Computed values

r2SCAN+rVV10 gives cubic perovskite BaNbO$_3$(100) surface [Pm$\bar{3}$m] a γ$_{surf}$ of 1.48 J/m2.
r2SCAN+rVV10 gives Na$_2$LiBa$_4$AgTe$_4$F$_4$(112) surface [P$\bar{4}$m2] (remark: may be polar) a γ$_{surf}$ of 0.64 J/m2.